Calculated properties

Formula & Space group & Case & Method & Mean atomic volume [Å³ per atom] \\
\hline
Co-In-Sn compound CoInSn2 & Cmcm, no. 63 & spin polarisation off & r2SCAN meta-GGA & 21.2 \\